We ran MACE-MPA-0 (machine-learned potential) on W2Ru in P-3m1, #164 (on the lattice of V2Ru) and found that its bulk modulus is 521 GPa.
When VMnIr2 in P4/mmm is calculated with MACE-MPA-0 (machine-learned potential), the bulk modulus is 238 GPa.
When TiAl7 in Fm-3m is calculated with HSE06, the bulk modulus is 98 GPa.
We ran PET-OMat-S (machine-learned potential) on Mn3Fe2Co2 in Cm, #8 and found that its bulk modulus is 162 GPa.
When Cu2Cd2SSe3 in Cmmm, #65 is calculated with PET-MAD-S 1.6 (machine-learned potential), the bulk modulus is 80 GPa.
When WTaMoCo5 in Cm, #8 is calculated with r2SCAN, the bulk modulus is 276 GPa.
We ran MACE-MPA-0 (machine-learned potential) on In3Al2BP6 in P3m1 and found that its bulk modulus is 79 GPa.
When SnTiBr6 in Fm-3m is calculated with SevenNet-0 (machine-learned potential), the bulk modulus is 27 GPa.
We ran PET-OMat-S (machine-learned potential) on Ti5Rh4Co in P4/mmm, #123 and found that its bulk modulus is 178 GPa.
When LuInS3 in Cmc21, #36 is calculated with PET-OMAD-S+D3(BJ) (machine-learned potential), the bulk modulus is 36 GPa.
When Cs2KMoBr6 in Fm-3m, #225 is calculated with r2SCAN, the bulk modulus is 17 GPa.
We ran PET-OMat-S (machine-learned potential) on MoCoSi in F-43m, #216 and found that its bulk modulus is 177 GPa.
When InGaAl5Sb7 in R3m, #160 is calculated with PBEsol, the bulk modulus is 52 GPa.
When Fe2PtNi9 in P4/mmm, #123 is calculated with EAM (force field), the bulk modulus is 176 GPa.
When NaZnBiSb in I4/mmm, #139 is calculated with PET-OMat-S (machine-learned potential), the bulk modulus is 23 GPa.
When iron disilicide (FeSi2) in C2/m, #12 is calculated with PBEsol, the bulk modulus is 185 GPa. When FeSi2 (Cmce) is measured, the bulk modulus is 243.5 GPa.